Compound, Symmetry, System, Functional, Calculated band gap [eV]
Sr3ZrHf2O9, Cmmm, -, DFT-LDA, 3.51
α-GaGeTe, -, "two-dimensional structure, 2 monolayers", DFT-LDA, 0.56